Simulation summary

## B1 strontia, +1.6% biaxial strain in the (001) plane
r²SCAN+D3(BJ)-ATM results
static permittivity: 18.6
expt.: unstrained SrO (Fm-3m): static permittivity 13

## MgCd$_{3}$SeTe$_{3}$ (Pm, #6)
DFT (PBEsol) results
remark: doubtful
static permittivity: 10.8

## CsRbNa$_{2}$Ti$_{2}$O$_{6}$ (Amm2, #38), +1.2% uniaxial strain along [100]
DFT (PBEsol) results
static permittivity: 11.6

## ZnHfF$_{6}$ (Fm-3m, #225)
DFT (PBEsol) results
static permittivity: 6.4

## Rb$_{3}$BiSe$_{4}$ (I-43m, #217)
DFT (PBEsol) results
remark: doubtful
static permittivity: 9.5

## Ac$_{4}$N$_{2}$Se$_{2}$O (Cm, #8)
DFT (PBEsol) results
static permittivity: 15.7

## InGa$_{2}$AlAsP$_{3}$ (Cm, #8)
DFT (r2SCAN) results
static permittivity: 11.7

## MgCd$_{3}$S$_{4}$ (P-43m, #215)
DFT (r2SCAN) results
static permittivity: 8.2

## Mg$_{4}$AsSe$_{2}$Cl (I4/mmm, #139)
DFT (PBEsol) results
static permittivity: 24.7

## CdMg$_{2}$S$_{2}$Se (Imm2, #44)
r²SCAN+D4 results
static permittivity: 7.2

## KHg$_{2}$AlS$_{4}$ (I222, #23)
DFT (PBEsol) results
static permittivity: 10.5

## Rb2CaMgF6 (Fm-3m)
DFT (PBEsol) results
static permittivity: 8.1

## Rb$_{2}$Mg$_{2}$PBi (P4mm, #99)
DFT (PBEsol) results
remark: doubtful
static permittivity: 14.0

## Sc2GaAlN4 (P3m1)
DFT (PBEsol) results
static permittivity: 12.1

## BaCaCdS$_{3}$ (Cmcm, #63)
DFT (r2SCAN) results
static permittivity: 13.4

## LiSrIrH6 (F-43m)
DFT (PBEsol) results
static permittivity: 15.1

## Rb$_{2}$PdSe$_{2}$ (Immm, #71)
DFT (PBEsol) results
static permittivity: 10.0

## CdMg$_{2}$Se$_{3}$ (Immm, #71)
DFT (PBEsol) results
remark: doubtful
static permittivity: 23.5

## digallium triselenide (I4$_{1}$md, #109), -1.2% biaxial strain in the (001) plane
DFT (r2SCAN) results
static permittivity: 8.0

## Y$_{2}$ScInN$_{4}$ (Cmmm, #65)
DFT (r2SCAN) results
remark: doubtful
static permittivity: 92.5

## K$_{2}$InGaS$_{4}$ (I-4, #82)
DFT (PBEsol) results
static permittivity: 10.5

## LiLa$_{2}$CuO$_{2}$S$_{2}$ (P-4m2, #115), +0.8% biaxial strain in the (100) plane
DFT (PBEsol) results
static permittivity: 19.9

## Ca$_{2}$VAsO$_{7}$ (Cm, #8), +0.5% uniaxial strain along [100]
DFT (PBEsol) results
static permittivity: 9.0

## monoclinic Ga2S3 (Cc), -1.2% biaxial strain in the (001) plane
DFT (PBEsol) results
static permittivity: 10.5
expt.: unstrained Ga2S3 (γ, F-43m): static permittivity 7.5 (298 K, infrared reflectivity)

## MgLaNO (Pmc2$_{1}$, #26)
DFT (PBEsol) results
remark: doubtful
static permittivity: 16.2

## RbLuO$_{2}$ (P6$_{3}$/mmc, #194)
DFT (PBEsol) results
static permittivity: 14.8

## SrGeP2O8 (C2/m), -0.5% uniaxial strain along [010]
DFT (r2SCAN) results
static permittivity: 10.5

## Sr$_{2}$ScAuO$_{6}$ (Fm-3m, #225)
DFT (PBEsol) results
static permittivity: 32.9

## 10H-silicon carbide (P3m1, #156), at 4 GPa
DFT (r2SCAN) results
static permittivity: 9.9
expt.: SiC (cubic) at ambient pressure: static permittivity 9.72 (298 K, from infrared)

## CaSiGeO5 (C2/c)
DFT (r2SCAN) results
static permittivity: 10.6

## AgSr$_{2}$Br$_{5}$ (C2/c, #15)
DFT (r2SCAN) results
static permittivity: 10.4

## orthorhombic barium disilicide, -3% uniaxial strain along [010]
DFT (PBEsol) results
remark: doubtful
static permittivity: 20.4